Crystal & Symmetry & Functional & m*h,a [m_e] & Hole effective mass along the c axis [m_e] & b-axis hole effective mass [m_e] \\
\hline
BaCuPO4Cl & #19 & DFT-r2SCAN & 4.3 & 9.0 & 9.5 \\